r²SCAN run on interstitial H near the SiO2/Si0.5Ge0.5(001) interface, with Si0.5Ge0.5 strained to match Si, 0.4 Å into the amorphous SiO2 from interface 1, bonded to 1 Si at charge +1, bonded to 1 Si at charge -1 (remark: one site in one model; includes a wider rearrangement of the stack; the same calculation in HSE06 missed its lab check) finished: thermodynamic charge transition level ε(+1/-1) referenced to the Si0.5Ge0.5 valence band maximum = 0.34 eV
HSE run on interstitial H near the Si0.5Ge0.5/Si(001) interface, with the Si0.5Ge0.5 pseudomorphic, 7.4 Å into the Si0.5Ge0.5 from interface 1, bonded to 1 Ge + 1 Si at charge +1, bonded to 1 Si at charge -1 (remark: one site in one model; a metastable level; this method missed its lab check) finished: thermodynamic charge transition level ε(+1/0) referenced to the Si0.5Ge0.5 valence band maximum = 0.52 eV, Ec − E(+1/0), Si0.5Ge0.5 = 0.21 eV, ε(+1/0) − E_VBM, Si = 1.03 eV, Ec − E(+1/0), Si = 0.09 eV